{"formula": "Y2Pt4InGa(10-10) slab", "sg": "#164", "case": "film thickness 11.5 Å", "xc": "r2SCAN+D3(BJ)", "N(E) within ~0.2 eV of EF [states/eV per atom]": 0.484}
{"formula": "fcc Ir", "sg": "Fm-3m", "xc": "optB88-vdW", "N(E) within ~0.4 eV of EF [states/eV per atom]": 0.933}